Computed values

Task: estimate the r2SCAN ΔSCF on r2SCAN+rVV10 geometries result for a Zr atom (in C4H13N2OZr; bonded to 2 N and O, and to 2 O of the surface) of the adsorbed product of the step O-Zr(NMe2)3* + H2O → O-Zr(NMe2)2(OH)* + HNMe2 (earlier: Zr(NMe2)4 binds at O-H and loses NMe2 as HNMe2) on hydroxylated m-ZrO2(-111) at a bridging OH coverage of 4.5 nm⁻² (coverage 0.75 × 10¹⁴ cm⁻²) (remark: its lab check passed, but had no case like this; its calibration, in a metal, may not carry over; the product may have lower forms; less sure for a transition metal in a compound).
Answer: Zr 3d5/2 XPS binding energy referred to the vacuum level of the surface before adsorption and calibrated to a single measured peak 185.57 eV